Relaxed structures from a DFT study of Co on Al's site at the threading mixed (a+c) dislocation in AlN (P63mc)

They can include metastable forms and reference structures, such as a clean host or a free molecule. Learned potentials proposed many of the starting structures, and made any amorphous part.

The defect in the dipole's cell (Al335CoN336, charge -2, net moment 2 μB), relaxed in r2SCAN:
672
Lattice="18.421 -18.8895 1.8583 18.7425 18.8895 -2.6399 0 0 9.9566" pbc="T T T"
N 16.702 11.743 -1.48
N 22.89 11.66 -1.545
Al 27.505 7.217 -1.39
N 19.823 11.711 -1.432
N 15.367 14.502 -1.405
Al 25.942 9.847 -1.26
N 18.465 14.449 -1.256
N 21.552 14.386 -1.284
Al 13.501 9.964 -1.171
Al 24.447 7.203 -1.072
Al 26.096 4.565 -1.033
Al 15.114 7.216 -1.007
Al 16.651 9.939 -0.952
Al 22.875 9.875 -0.998
Al 24.456 12.521 -1.016
Al 15.133 12.727 -0.955
N 20.391 17.114 -0.98
N 17.312 17.201 -0.963
Al 18.262 7.225 -0.888
Al 21.373 7.208 -0.91
Al 19.781 9.91 -0.897
Al 27.901 1.994 -0.769
Al 16.84 4.524 -0.799
Al 19.966 4.525 -0.768
Al 23.051 4.521 -0.838
Al 18.279 12.631 -0.812
Al 21.395 12.58 -0.827
Al 31.362 1.277 -0.707
Al 24.852 1.847 -0.675
Al 34.459 0.982 -0.635
Al 18.685 1.826 -0.576
Al 21.774 1.823 -0.601
Al 20.05 15.299 -0.586
Al 16.894 15.368 -0.635
Al 29.622 -0.553 -0.539
Al 23.591 -0.878 -0.386
Al 26.666 -0.809 -0.409
N 31.86 4.68 -0.286
Al 18.892 18.024 -0.279
Al 9.438 0.454 -0.07
Al 33.395 3.708 -0.085
N 7.095 4.413 -0.015
Al 28.577 -3.479 0.056
Al 6.546 0.778 0.055
Al 3.484 0.87 0.061
Al 13.179 -3.681 0.246
N 8.837 7.096 0.299
Al 5.426 3.537 0.388
N 29.056 4.566 0.382
N 10.407 9.912 0.445
Al 30.333 -6.133 0.514
N 10.377 4.268 0.48
N 27.462 7.226 0.486
N 8.716 -4.672 0.641
Al 8.619 3.435 0.602
N 11.969 7.115 0.647
N 25.907 9.872 0.624
Al 11.768 -6.377 0.723
Al 7.196 6.208 0.699
N 13.527 9.946 0.748
N 7.171 -7.28 0.8
Co 31.798 -3.534 0.825
N 26.088 4.538 0.849
N 24.431 7.202 0.816
N 32.72 -1.497 0.932
Al 30.629 3.682 0.855
Al 29.045 6.34 0.906
N 15.131 7.196 0.907
N 22.857 9.887 0.894
N 24.415 12.557 0.871
Al 10.261 -9.029 0.994
Al 10.27 -3.887 1.011
N 13.682 4.412 0.963
Al 10.367 6.128 1.039
N 18.273 7.215 1.016
N 21.373 7.204 0.987
N 16.663 9.937 0.957
N 19.781 9.912 1.003
N 15.149 12.713 0.964
N 31.237 1.836 1.061
N 27.958 1.895 1.121
N 16.86 4.499 1.109
N 19.982 4.51 1.132
N 23.059 4.507 1.055
Al 27.481 8.984 1.052
N 18.286 12.636 1.094
N 21.375 12.6 1.07
Al 8.742 -6.422 1.213
N 5.817 -4.576 1.169
N 24.871 1.821 1.225
Al 11.944 8.983 1.182
N 29.633 -0.63 1.347
N 34.454 1.093 1.27
N 12.502 1.613 1.332
N 15.608 1.766 1.317
N 18.704 1.805 1.326
N 21.792 1.805 1.3
Al 26.005 6.326 1.32
Al 13.529 11.799 1.332
N 20.027 15.332 1.317
N 16.937 15.399 1.285
Al 27.676 3.699 1.402
Al 13.561 6.266 1.413
Al 15.078 9.035 1.449
Al 24.415 8.978 1.378
N 7.794 -1.971 1.502
N 20.523 -0.903 1.534
N 23.601 -0.899 1.514
N 26.657 -0.838 1.487
Al 12.163 3.444 1.541
Al 22.939 6.306 1.549
Al 22.906 11.654 1.541
N 4.725 -1.833 1.604
N 11.32 -1.329 1.639
N 14.352 -0.992 1.642
N 17.439 -0.913 1.574
Al 34.24 -0.757 1.63
Al 24.639 3.629 1.645
Al 16.718 6.324 1.594
Al 19.844 6.319 1.635
Al 18.218 9.028 1.577
Al 21.331 8.996 1.554
Al 19.817 11.701 1.643
Al 16.679 11.759 1.577
Al 15.266 14.546 1.648
N 18.877 18.072 1.62
N 22.322 -14.387 1.713
N 19.206 -14.334 1.732
Al 7.377 -3.752 1.733
N 22.332 -3.616 1.732
Al 15.326 3.589 1.718
N 19.241 -3.608 1.76
N 25.445 -3.596 1.784
N 9.413 0.486 1.793
Al 18.458 3.621 1.777
Al 21.561 3.615 1.755
N 33.381 3.828 1.798
Al 18.435 14.416 1.805
Al 21.536 14.363 1.797
Al 18.821 -17.973 1.946
N 16.151 -14.262 1.895
N 20.933 -11.684 1.877
N 24.079 -11.738 1.93
N 22.548 -9.02 1.936
N 20.937 -6.314 1.879
N 24.058 -6.324 1.909
N 16.174 -3.628 1.874
N 28.568 -3.458 1.935
Al 31.238 -1.298 1.936
N 6.556 0.818 1.945
Al 23.381 0.919 1.938
Al 26.48 0.987 1.873
Al 29.623 1.214 1.863
N 17.837 -11.638 1.983
N 19.432 -8.987 1.967
N 25.692 -9.033 2.05
N 17.844 -6.301 1.971
Al 4.382 -3.643 1.979
Al 14.129 0.839 2.014
N 3.506 0.903 1.96
Al 17.201 0.904 1.995
Al 20.288 0.912 1.977
Al 32.938 2.043 2.001
N 16.347 -8.971 2.145
N 27.208 -6.27 2.073
N 13.154 -3.755 2.113
Al 17.3 17.146 2.101
Al 20.363 17.082 2.095
Al 20.725 -15.296 2.216
N 14.78 -6.336 2.198
Al 19.021 -1.796 2.213
Al 22.105 -1.797 2.183
Al 25.195 -1.768 2.184
Al 28.258 -1.65 2.17
Al 11.172 0.525 2.181
Al 17.653 -15.258 2.3
N 14.772 -11.599 2.268
Al 15.949 -1.818 2.29
Al 9.484 -1.485 2.337
Al 6.338 -1.019 2.28
Al 3.234 -0.921 2.332
N 5.451 3.573 2.295
Al 22.472 -12.617 2.426
N 30.414 -6.142 2.442
Al 20.812 -4.503 2.38
Al 23.924 -4.499 2.394
Al 12.899 -1.965 2.403
Al 19.371 -12.58 2.458
Al 20.983 -9.902 2.516
N 13.268 -8.97 2.466
Al 19.406 -7.196 2.532
Al 22.507 -7.211 2.494
Al 17.742 -4.5 2.462
Al 27.096 -4.417 2.521
N 8.633 3.436 2.491
Al 17.901 -9.877 2.63
Al 24.106 -9.93 2.554
Al 25.648 -7.197 2.588
N 11.717 -6.342 2.601
Al 8.186 1.594 2.65
N 30.432 3.843 2.645
N 7.222 6.223 2.608
Al 16.316 -12.537 2.656
N 11.729 -11.601 2.693
Al 27.25 -9.944 2.742
Al 16.347 -7.198 2.705
Al 14.72 -4.548 2.665
Al 5.102 1.743 2.655
Al 2.011 1.806 2.658
Al 28.808 -7.107 2.84
N 10.147 -3.662 2.78
N 28.944 6.398 2.787
Al 14.842 -9.854 2.896
N 10.209 -8.999 2.873
Al 31.975 4.684 2.865
N 27.42 8.99 2.938
Al 13.298 -7.21 3.025
Al 30.591 -4.267 3.013
Al 7.096 4.375 3.047
N 10.421 6.123 2.961
Al 13.294 -12.508 3.058
N 8.691 -6.365 3.091
Al 11.705 -4.556 3.115
N 32.217 -3.248 3.144
N 11.976 8.957 3.099
N 25.933 6.311 3.21
N 13.551 11.784 3.248
Al 11.79 -9.866 3.287
N 27.53 3.667 3.266
N 13.589 6.244 3.324
N 24.372 8.968 3.268
N 12.146 3.451 3.434
N 22.892 6.283 3.444
Al 8.807 7.087 3.359
N 15.098 9.02 3.36
N 22.891 11.66 3.432
Al 10.263 -7.255 3.464
N 34.27 -0.708 3.527
N 24.557 3.591 3.538
Al 29.073 4.661 3.482
N 16.715 6.304 3.5
N 19.819 6.299 3.535
N 18.222 9.016 3.48
N 21.313 8.987 3.451
Al 10.379 9.907 3.504
N 16.712 11.747 3.486
N 19.829 11.705 3.544
N 7.284 -3.667 3.599
N 31.304 -0.565 3.648
N 15.305 3.565 3.625
Al 10.422 4.3 3.565
Al 27.486 7.244 3.589
N 15.341 14.51 3.589
N 18.423 3.593 3.681
N 21.508 3.583 3.654
Al 11.952 7.132 3.707
Al 25.936 9.857 3.718
N 18.475 14.43 3.714
N 21.556 14.382 3.693
N 18.838 -17.927 3.848
Al 8.834 -4.63 3.757
N 23.327 0.88 3.839
N 26.425 0.942 3.774
N 29.525 1.262 3.758
Al 13.502 9.954 3.812
Al 7.22 -7.267 3.895
N 4.328 -3.599 3.871
N 14.103 0.804 3.91
N 17.165 0.87 3.894
N 20.242 0.878 3.878
N 32.998 2.056 3.895
Al 26.08 4.571 3.945
Al 24.44 7.207 3.906
Al 13.659 4.459 4.024
Al 15.115 7.214 3.972
Al 16.654 9.937 4.024
Al 22.874 9.876 3.98
Al 24.456 12.523 3.962
Al 15.145 12.678 4.016
N 20.394 17.107 3.998
N 17.322 17.171 4.005
N 20.747 -15.263 4.118
N 18.978 -1.829 4.112
N 22.064 -1.83 4.084
N 25.159 -1.805 4.087
N 28.246 -1.708 4.072
Al 32.713 -1.603 4.056
N 11.155 0.555 4.056
Al 23.047 4.521 4.14
Al 18.262 7.225 4.09
Al 21.371 7.208 4.069
Al 19.783 9.906 4.081
N 17.667 -15.207 4.194
N 15.908 -1.856 4.186
N 9.428 -1.379 4.239
N 6.288 -0.964 4.183
N 3.195 -0.873 4.232
Al 27.912 2.015 4.179
Al 16.84 4.523 4.18
Al 19.965 4.525 4.21
Al 18.291 12.617 4.171
Al 21.398 12.577 4.151
N 22.486 -12.593 4.329
Al 5.83 -4.6 4.265
N 20.781 -4.525 4.28
N 23.906 -4.523 4.3
N 12.881 -2.019 4.282
Al 34.48 1.011 4.325
Al 31.385 1.225 4.285
Al 24.857 1.847 4.304
N 19.376 -12.553 4.354
N 20.978 -9.891 4.416
N 19.381 -7.201 4.428
N 22.494 -7.219 4.398
N 17.699 -4.525 4.355
N 27.085 -4.463 4.438
Al 12.503 1.681 4.402
Al 15.593 1.799 4.391
Al 18.686 1.826 4.402
Al 21.776 1.822 4.377
Al 16.956 15.35 4.362
Al 20.059 15.293 4.394
N 16.31 -12.493 4.542
N 17.884 -9.861 4.522
N 24.112 -9.928 4.461
N 25.646 -7.217 4.501
N 14.659 -4.579 4.549
Al 29.581 -0.531 4.456
N 8.14 1.657 4.541
Al 17.335 -17.018 4.573
N 16.307 -7.202 4.593
Al 7.74 -2.045 4.6
Al 20.51 -0.884 4.612
Al 23.594 -0.879 4.592
Al 26.667 -0.812 4.58
N 5.069 1.79 4.555
N 1.985 1.852 4.558
N 27.269 -9.965 4.658
Al 4.693 -1.867 4.681
Al 11.289 -1.211 4.733
Al 14.34 -0.948 4.718
Al 17.427 -0.888 4.651
N 31.928 4.728 4.731
Al 18.899 18.018 4.7
Al 19.239 -14.367 4.813
Al 22.34 -14.417 4.786
N 14.811 -9.835 4.781
N 28.815 -7.16 4.753
Al 19.234 -3.59 4.839
Al 22.325 -3.597 4.807
N 13.266 -12.443 4.937
N 13.243 -7.226 4.909
N 30.344 -4.337 4.898
Al 25.451 -3.57 4.854
Al 9.438 0.454 4.908
Al 33.422 3.705 4.895
Al 16.207 -14.298 4.988
Al 20.948 -11.697 4.955
Al 24.074 -11.749 4.999
Al 19.445 -8.984 5.048
Al 22.546 -9.016 5.01
Al 20.935 -6.3 4.957
Al 24.048 -6.306 4.982
N 11.622 -4.63 4.984
Al 16.176 -3.601 4.958
Al 28.644 -3.494 5.036
Al 6.547 0.777 5.033
Al 3.487 0.87 5.039
N 7.096 4.412 4.962
Al 17.875 -11.652 5.07
Al 25.675 -9.029 5.117
Al 17.854 -6.287 5.054
Al 27.187 -6.254 5.142
N 11.742 -9.861 5.168
Al 16.378 -8.965 5.233
Al 13.18 -3.679 5.224
N 10.205 -7.274 5.344
Al 14.803 -6.315 5.292
N 28.984 4.658 5.336
N 8.836 7.092 5.276
Al 14.837 -11.604 5.356
Al 5.428 3.537 5.366
N 10.402 9.899 5.419
Al 30.349 -6.146 5.477
N 10.377 4.267 5.458
N 27.446 7.253 5.472
Al 13.315 -8.98 5.56
N 8.716 -4.668 5.62
Al 8.62 3.434 5.58
N 11.968 7.111 5.625
N 25.9 9.882 5.604
Al 11.768 -6.373 5.7
Al 30.574 3.886 5.691
Al 7.196 6.206 5.677
N 13.521 9.939 5.728
Al 11.785 -11.617 5.785
N 7.169 -7.274 5.777
N 26.069 4.553 5.827
N 24.422 7.21 5.793
N 32.681 -1.57 5.928
N 13.682 4.411 5.941
Al 29.029 6.401 5.902
N 15.13 7.193 5.885
N 16.666 9.93 5.932
N 22.854 9.89 5.873
N 24.412 12.561 5.85
N 15.154 12.668 5.921
Al 10.255 -9.02 5.969
Al 10.27 -3.882 5.989
Al 32.274 -3.403 6.045
N 23.054 4.509 6.034
Al 10.366 6.126 6.017
N 18.273 7.213 5.994
N 21.371 7.205 5.965
Al 27.474 9.005 6.037
N 19.78 9.912 5.982
N 21.372 12.601 6.048
N 5.818 -4.574 6.147
N 27.944 1.945 6.069
N 16.859 4.498 6.088
N 19.981 4.51 6.111
N 18.282 12.632 6.076
Al 8.741 -6.418 6.191
N 34.501 1.052 6.231
N 31.416 1.367 6.186
N 24.873 1.822 6.202
Al 11.941 8.977 6.162
N 29.571 -0.578 6.316
N 12.502 1.613 6.31
N 15.608 1.766 6.296
N 18.705 1.805 6.305
N 21.793 1.805 6.278
Al 25.993 6.339 6.301
Al 13.516 11.797 6.311
N 20.017 15.328 6.294
N 16.914 15.383 6.255
Al 27.654 3.737 6.384
Al 13.56 6.264 6.392
Al 15.077 9.034 6.427
Al 24.41 8.983 6.357
N 17.329 -16.97 6.471
N 7.794 -1.97 6.48
N 20.525 -0.903 6.513
N 23.605 -0.899 6.492
N 26.669 -0.843 6.473
Al 12.163 3.444 6.52
Al 22.935 6.307 6.528
Al 21.33 8.997 6.533
Al 22.903 11.656 6.521
N 4.726 -1.834 6.582
N 11.32 -1.33 6.617
N 14.353 -0.992 6.62
N 17.44 -0.913 6.552
Al 34.28 -0.785 6.604
Al 24.632 3.631 6.625
Al 16.718 6.323 6.573
Al 19.843 6.319 6.613
Al 18.218 9.025 6.556
Al 16.678 11.745 6.569
Al 19.816 11.702 6.625
N 18.861 18.064 6.596
N 22.325 -14.386 6.69
N 19.213 -14.329 6.709
Al 7.377 -3.75 6.712
N 19.243 -3.607 6.738
N 22.337 -3.615 6.71
Al 31.337 -0.537 6.746
Al 15.326 3.589 6.696
Al 21.559 3.615 6.734
Al 15.25 14.473 6.682
N 25.46 -3.595 6.759
N 9.413 0.486 6.771
Al 26.487 0.993 6.846
Al 18.457 3.62 6.755
N 33.405 3.777 6.766
Al 18.422 14.415 6.799
Al 21.53 14.364 6.777
Al 18.828 -17.967 6.921
N 16.163 -14.258 6.874
N 20.935 -11.682 6.855
N 24.08 -11.738 6.908
N 19.434 -8.985 6.945
N 22.549 -9.019 6.914
N 17.847 -6.299 6.949
N 20.939 -6.313 6.858
N 24.06 -6.323 6.887
N 16.175 -3.627 6.852
N 28.639 -3.496 6.941
N 6.558 0.818 6.923
N 3.51 0.901 6.938
Al 23.383 0.919 6.915
Al 29.567 1.326 6.861
N 17.842 -11.635 6.962
N 25.691 -9.035 7.028
Al 4.384 -3.643 6.958
Al 14.129 0.839 6.993
Al 17.201 0.904 6.973
Al 20.289 0.912 6.955
Al 33.029 1.997 7.006
N 16.352 -8.965 7.123
N 27.207 -6.277 7.05
N 13.155 -3.754 7.09
Al 17.276 17.138 7.093
Al 20.354 17.08 7.074
Al 20.729 -15.295 7.194
N 14.786 -11.582 7.242
N 14.782 -6.333 7.176
Al 19.022 -1.796 7.191
Al 22.107 -1.797 7.161
Al 25.201 -1.765 7.163
Al 28.298 -1.654 7.156
Al 11.173 0.525 7.159
Al 17.665 -15.251 7.279
Al 15.949 -1.818 7.268
Al 9.483 -1.483 7.315
Al 6.338 -1.018 7.259
Al 3.235 -0.922 7.311
N 5.452 3.572 7.274
Al 19.375 -12.578 7.437
Al 22.474 -12.617 7.405
N 13.273 -8.964 7.445
N 30.389 -6.179 7.388
Al 17.743 -4.499 7.44
Al 20.815 -4.502 7.358
Al 23.93 -4.497 7.37
Al 12.899 -1.965 7.382
Al 20.985 -9.901 7.495
Al 24.105 -9.931 7.532
Al 19.408 -7.195 7.51
Al 22.507 -7.21 7.473
Al 27.097 -4.424 7.495
N 8.633 3.436 7.47
N 30.439 3.696 7.465
Al 16.32 -12.532 7.633
Al 17.904 -9.875 7.608
Al 25.646 -7.199 7.568
N 11.718 -6.34 7.579
Al 14.721 -4.546 7.643
Al 8.187 1.594 7.629
Al 5.103 1.742 7.634
Al 2.018 1.803 7.637
N 7.222 6.222 7.587
N 11.733 -11.589 7.668
Al 27.247 -9.951 7.72
Al 16.35 -7.194 7.684
Al 28.797 -7.131 7.816
N 10.147 -3.661 7.759
Al 31.968 4.601 7.81
N 28.974 6.341 7.782
Al 14.849 -9.843 7.876
N 10.208 -8.993 7.851
Al 30.379 -4.326 7.947
N 32.128 -3.489 7.909
N 10.42 6.122 7.94
N 27.43 8.973 7.92
Al 13.314 -12.458 8.049
Al 13.299 -7.205 8.004
Al 7.096 4.374 8.025
N 8.69 -6.362 8.07
Al 11.706 -4.554 8.093
N 11.973 8.957 8.079
N 25.939 6.305 8.186
N 24.373 8.965 8.247
N 13.535 11.795 8.227
Al 11.792 -9.853 8.263
N 27.551 3.658 8.251
N 13.588 6.243 8.302
Al 8.807 7.086 8.338
N 15.096 9.021 8.338
Al 10.263 -7.249 8.442
N 12.146 3.45 8.413
N 22.895 6.284 8.423
N 21.312 8.989 8.43
N 34.231 -0.753 8.48
N 24.564 3.592 8.517
Al 10.422 4.3 8.544
Al 29.149 4.573 8.478
N 16.715 6.304 8.478
N 19.82 6.299 8.514
N 18.22 9.016 8.46
Al 10.376 9.907 8.485
N 7.283 -3.666 8.578
N 31.322 -0.532 8.602
N 15.305 3.565 8.603
N 21.51 3.584 8.633
Al 8.833 -4.627 8.736
N 26.414 0.944 8.748
N 29.488 1.24 8.725
N 18.423 3.593 8.659
Al 11.952 7.133 8.685
N 18.852 -17.936 8.823
N 23.323 0.881 8.816
Al 7.217 -7.26 8.875
N 4.324 -3.598 8.85
N 14.103 0.803 8.888
N 17.165 0.87 8.872
N 20.241 0.878 8.856
N 33.021 2.05 8.873
N 11.155 0.555 9.035
Al 13.659 4.459 9.002
N 20.75 -15.265 9.096
N 18.977 -1.83 9.09
N 22.061 -1.83 9.062
N 25.155 -1.804 9.065
N 28.247 -1.705 9.052
Al 32.641 -1.656 9.064
N 17.675 -15.217 9.174
Al 5.827 -4.597 9.245
N 15.907 -1.857 9.165
N 9.426 -1.378 9.217
N 6.285 -0.964 9.161
N 3.189 -0.874 9.21
N 19.375 -12.555 9.333
N 22.486 -12.594 9.307
N 17.697 -4.527 9.334
N 20.777 -4.526 9.257
N 23.894 -4.524 9.275
N 12.88 -2.02 9.261
N 20.977 -9.892 9.395
N 24.111 -9.929 9.44
N 19.379 -7.204 9.406
N 22.491 -7.22 9.376
N 27.046 -4.467 9.401
Al 12.503 1.681 9.38
Al 15.593 1.799 9.37
N 16.306 -12.506 9.519
N 17.881 -9.866 9.5
N 25.642 -7.219 9.48
N 14.658 -4.582 9.527
N 8.139 1.657 9.52
N 1.98 1.849 9.537
N 5.067 1.79 9.533
Al 17.356 -17.031 9.555
N 27.267 -9.968 9.637
N 16.304 -7.208 9.573
Al 7.738 -2.043 9.579
Al 17.425 -0.888 9.63
Al 20.508 -0.884 9.59
N 28.806 -7.17 9.734
Al 4.688 -1.866 9.66
Al 11.287 -1.212 9.712
Al 14.339 -0.949 9.696
Al 19.242 -14.37 9.793
Al 22.341 -14.417 9.765
N 14.807 -9.853 9.762
N 30.193 -4.383 9.792
Al 19.231 -3.591 9.817
Al 22.319 -3.597 9.785
Al 25.432 -3.571 9.834
N 13.263 -12.49 9.921
Al 20.946 -11.698 9.934
N 13.242 -7.233 9.888
Al 20.932 -6.301 9.935
Al 16.174 -3.603 9.937
Al 16.211 -14.311 9.967
Al 17.871 -11.658 10.048
Al 24.074 -11.749 9.978
Al 19.443 -8.987 10.027
Al 22.544 -9.016 9.988
Al 17.851 -6.29 10.033
Al 24.045 -6.306 9.96
N 11.622 -4.634 9.962
N 11.744 -9.88 10.145
Al 25.674 -9.03 10.095
Al 27.182 -6.251 10.118
Al 16.374 -8.974 10.213
Al 14.83 -11.628 10.344
N 10.206 -7.282 10.322
Al 14.801 -6.319 10.271
Al 13.313 -8.988 10.539
Al 11.797 -11.636 10.775
N 17.317 -16.989 11.453
